Task: estimate the r²SCAN result for Zn3SSe2 (Immm).
Answer: density 5.961 g cm⁻³, mean nearest-neighbor separation 2.572 Å, lattice parameter along the a axis 3.687 Å, b-axis length 5.244 Å, c 11.13 Å and average distance from the Zn site to its 6 nearest neighbors 2.619 Å